Computed values

## gallium(III) nitride (GaN), Hᵢ–Mn(Ga), charge 0, spin 5/2, about C3v symmetry, nucleus: Mn with 1 H at 1.90 Å and 4 N at 2.00 to 2.46 Å, part of the defect and with the most spin
PBEsol on HSE06 geometries results
remark: transition-metal guests' couplings missed their lab check; the orbital term is left out, and may be large
isotropic part of the manganese-55 hyperfine interaction: 12.1 MHz
dipolar part T of the ⁵⁵Mn hyperfine interaction (A∥ = a_iso + 2T): -3.81 MHz

## cassiterite (stannic oxide), Mn(Sn), charge -1, spin 2, about C2h symmetry, nucleus: Mn with 6 O at 1.95 to 2.12 Å, part of the defect and with the most spin
r2SCAN on HSE06 geometries results
remark: transition-metal guests' couplings missed their lab check; the orbital term is left out, and may be large
isotropic part of the manganese-55 hyperfine interaction: -125 MHz
dipolar part T of the ⁵⁵Mn hyperfine interaction (A∥ = a_iso + 2T): -30.2 MHz